At the DFT-r2SCAN level, Sc6Ru5Rh [Immm] shows a permittivity at 633 nm (ε1) of 4.3 and a permittivity at 633 nm (ε2) of 8.6.